When the reaction Si-O-H* + InMe3 → Si-O-InMe2* + CH4 (next cycle's ligand exchange; following O-H* + SiCl4 → O-SiCl3* + HCl and then O-SiCl3* + H2O → O-SiCl2(OH)* + HCl and then O-SiCl2(OH)* + H2O → O-SiCl(OH)2* + HCl and then O-SiCl(OH)2* + H2O → O-Si(OH)3* + HCl; the grafted Si is bonded to one O of the surface) on (101)-oriented alpha-cristobalite SiO2 with a silanol number of 4.9 OH/nm2 (all single silanols) (calculated in a cell of 1.63 square nanometers) is calculated with transition-state theory on RPBE//r²SCAN+rVV10 (remark: r2SCAN+rVV10 missed its lab check on barriers), the common logarithm of the reaction rate in s⁻¹ per open site under 1 Torr of reactant gas at 100 °C is -7.8, the common logarithm of the reaction rate in s⁻¹ per open site under 1 Torr of reactant gas at 200 °C is -6.0, the common logarithm of the reaction rate in s⁻¹ per open site under 1 Torr of reactant gas at 300 °C is -4.8 and the common logarithm of the reaction rate in s⁻¹ per open site under 1 Torr of reactant gas at 400 °C is -3.9.

We ran transition-state theory on HSE06-D3(BJ)//r²SCAN+rVV10 on the ligand transfer F* + PCl3 → Cl* + PFCl2, which hands Cl to a top Ga atom (originally bonded to 3 F and 2 O) on fluorinated β-Ga2O3(010) with 11.6 F/nm² (simulation cell with a 1.37 nm² cross-section parallel to the surface) (remark: r2SCAN+rVV10 missed its lab check on barriers; the surface is metastable, as it has a lower form) and found that its log10 of the gas-surface reaction rate per open site in s⁻¹ at 1 Torr and 150 °C, gas phase as the initial state is 2.4, its log10 of the gas-surface reaction rate per open site in s⁻¹ at 1 Torr and 250 °C, gas phase as the initial state is 2.1, its log10 of the gas-surface reaction rate per open site in s⁻¹ at 1 Torr and 350 °C, gas phase as the initial state is 1.9, its log10(k/s⁻¹) from the adsorbed state at 150 °C is 5.1, its log10(k/s⁻¹) from the adsorbed state at 250 °C is 6.5 and its log10(k/s⁻¹) from the adsorbed state at 350 °C is 7.5.